Calculated properties

An O atom (neighbours Ga at 1.92 Å (which has 4 O), Zn at 1.97 Å (4 O), Zn at 2.04 Å (3 O), In at 2.17 Å (5 O); 3.02 Å from the defect) at an O vacancy with one H 2.6 Å away (charge 0; as H on metal; the missing O was bonded to 1 Ga and 3 Zn; the metals nearest to the vacant site are Ga at 2.0 Å, Zn at 2.3 Å, Zn at 2.6 Å, Zn at 2.8 Å and Zn at 3.3 Å) in amorphous InGaZnO4 of low density (5.53 g/cm³) was studied in r2SCAN meta-GGA (remark: a learned potential made the glass; the structure isn't a minimum in HSE06; it may ionize in a larger cell; this form is never the stable one in HSE06), where its net s spin on the atom (in its PAW sphere) equals 0.010 electrons and its net p spin on the atom (in its PAW sphere) equals 0.036 electrons.